We ran HSE06 on MgY₃O (space group No. 221) and found that its volume is 22.5 Å³ per atom.

When CaPb₂WO₆ (space group No. 12) is calculated with MS-PBEl, the formation energy is -1.86 eV per atom.

We ran PBEsol on ScNi6P4 (space group P-6m2) and found that its bulk modulus is 200 GPa.

We ran PET-MAD-S 1.6 (machine-learned potential) on BaMgOPo (space group No. 186) ((0001)-plane biaxial strain: +3%) (remark: without LO-TO splitting) and found that its highest zone-center phonon frequency is 617 cm⁻¹.

When Pb₂TiS₃Se₃ (space group No. 156) is calculated with rVV10 (remark: without LO-TO splitting), the highest zone-center phonon frequency is 258 cm⁻¹.

When CdZn₅S₄Te₂ (space group No. 8) is calculated with r²SCAN (remark: doubtful), the static dielectric constant is 9.6.

We ran v2-sregTM on Sr2CoZnO2Se2 (space group P3m1) (-1% uniaxial strain along [11-20]) (remark: not the ground state) and found that its largest spin moment on one atom is 2.439 μB.

When LuNaSSe (space group R-3m) is calculated with PET-OMAD-S (machine-learned potential), the formation energy is -1.43 eV per atom.